Calculated properties

formula & space group & case & theory & remark & result \\
\hline
S6SeSn2TaTeV & P3m1 & +2.4% biaxial strain in the (0001) plane, other dimensions held & vdW-DF-cx & doubtful: it includes the strain energy of another functional's geometry & E(ε) − E(0) 26.41 meV per atom \\
Mo2S3Se & Pmm2 & +3.6% biaxial strain in the (010) plane & PET-OMat-S+D3(BJ) (machine-learned potential) & - & E(ε) − E(0) 34.30 meV per atom; half-trace of the in-plane stress tensor (compression negative) 8.135 GPa \\
Te2Zr & P63/mmc & - & PBE+D3(BJ) & - & mean atomic volume 29.5 Å3/atom \\
N6TiW5 & P-31m & - & DFT (PBE) & - & formation energy -0.43 eV per atom \\